DFT results

V on Si's site near the interface of nitrided SiO2 on the polar faces of 4H-SiC, 3.1 Å into the 4H-SiC from interface 1, the Si face, (0001), of 4H-SiC against nitrided SiO2
functional: TASK
remark: one site in one model; shallow levels aren't counted
q(EF = E_VBM), 4H-SiC: 1 e
thermodynamically stable charge state with the Fermi level at the 4H-SiC CBM: -1 e